Computed values

[HSE06] YFeF6 (C2/m), sheet, 2 layers: magnetic moment per atom = 0.62 Bohr magnetons per atom
[PBEsol] RuIrCo3, (010) film, about 7 Å thick (on the ordered crystal's own axes), with Rh for the outermost Co: magnetic moment per atom = 0.32 Bohr magnetons per atom